When a free-standing HfO₂ slab (parent phase: polar orthorhombic Pca21, orientation: (001), cation layers: 6) (polar axis along c, 2 H₂O adsorbed on each surface and 1 H⁺ transferred from the positive to the negative surface per 26 Å² cell) is calculated with r2SCAN+rVV10 (remark: not checked against measurements), the mean cation Bader charge in cation layer 1 (counted from the polarization's positive face) is 2.66 e, the mean cation Bader charge in cation layer 2 (counted from the polarization's positive face) is 2.66 e, the mean cation Bader charge in cation layer 3 (counted from the polarization's positive face) is 2.66 e, the mean cation Bader charge in cation layer 4 (counted from the polarization's positive face) is 2.66 e, the mean cation Bader charge in cation layer 5 (counted from the polarization's positive face) is 2.66 e and the mean cation Bader charge in cation layer 6 (counted from the polarization's positive face) is 2.67 e.

When a free-standing (100) film of 6 cation layers cut from monoclinic (P21/c) ZrO2 (1×2 cell, bare) is calculated with r2SCAN+rVV10 (remark: not checked against measurements), the mean cation Bader charge in cation layer 1 (counted from the surface, mean of both faces) is 2.58 e, the mean cation Bader charge in cation layer 2 (counted from the surface, mean of both faces) is 2.66 e and the mean cation Bader charge in cation layer 3 (counted from the surface, mean of both faces) is 2.67 e.

When a free-standing (110) slab of monoclinic (P21/c) Hf₀.₅Zr₀.₅O₂ with 12 cation layers (alternating Hf and Zr planes, bare surfaces) is calculated with r2SCAN+rVV10 (remark: not checked against measurements), the mean cation Bader charge in cation layer 1 (counted from the face with the higher vacuum level) is 2.59 e, the mean cation Bader charge in cation layer 2 (counted from the face with the higher vacuum level) is 2.64 e, the mean cation Bader charge in cation layer 3 (counted from the face with the higher vacuum level) is 2.66 e, the mean cation Bader charge in cation layer 4 (counted from the face with the higher vacuum level) is 2.66 e, the mean cation Bader charge in cation layer 5 (counted from the face with the higher vacuum level) is 2.66 e and the mean cation Bader charge in cation layer 6 (counted from the face with the higher vacuum level) is 2.66 e.